Calculations on AlCl3 (C2/m) with r²SCAN+rVV10 yield a B_0 of 24 GPa.